| Compound | Symmetry | System | Functional | Result |
|---|---|---|---|---|
| Hf2SSeSi2 | #99 | +1.5% uniaxial strain along [001], other dimensions held | GGA-PBE | ⟨d_NN⟩ 2.645 Å; distance from selenium to the closest atom in its first coordination shell 2.746 Å; maximum first-shell Se–neighbour separation r_max 2.746 Å |
| ReS3TeW | - | two-dimensional (2D) nanosheet | r²SCAN | ⟨d_NN⟩ 2.437 Å; vertical distance between the top and bottom atoms 3.428 Å; a-axis lattice constant 3.381 Å; length of lattice vector b 5.554 Å; average Re-site bond length (6 nearest neighbors) 2.449 Å |